compound & space group & system & functional & remark & result \\
\hline
indium gallium aluminum nitride In2GaAlN4 & P3m1, trigonal & -1% biaxial strain parallel to (0001) & GFN1-xTB (tight binding) & - & average volume per atom 14.8 Å^3/atom \\
indium gallium aluminum nitride In2Ga3Al3N8 & Pm, monoclinic & - & rSCAN & - & me* 0.21 m₀ \\
barium strontium ruthenium oxide BaSrRu2O6 & Imm2, orthorhombic & - & AM05 & doubtful: it includes the strain energy of another functional's geometry & formation energy -1.94 eV per atom \\
Li-Pb-Al-Bi compound LiPbAlBi2 & Pmmm, orthorhombic & - & GGA-PBEsol & doubtful: the k-mesh, or the interpolation on it, may be too coarse & D(E) averaged from about 0.2 eV below to about 0.2 eV above EF 0.517 states/eV per atom \\
strontium cerium aluminum oxide SrCeAlO4 & I4mm, tetragonal & - & GGA-PBEsol & - & lowest Γ-point phonon frequency excluding acoustic modes (imaginary reported as negative) 114.3 cm^-1 \\
Fe-Co-Ni compound Fe2CoNi & P4/mmm, tetragonal & +0.5% biaxial strain parallel to (001) & LDA & - & D(E) averaged from about 0.2 eV below to about 0.2 eV above EF 1.323 states/eV per atom; spin polarisation in the vicinity of the Fermi level -77.06 %; highest spin magnetic moment among all atomic sites 2.641 Bohr magnetons \\
iron palladium (FePd) & R-3m, rhombohedral & -2% biaxial strain parallel to (0001) & MEAM (force field) & - & E_strained − E_unstrained 12.36 meV/atom; mean in-plane normal stress in the tension-positive convention -7.633 GPa \\
Fe-Co-Ni compound Fe3Co2Ni7 & Pmm2, orthorhombic & - & GGA-PBEsol & - & maximum first-shell Fe–neighbour separation r_max 2.480 angstrom \\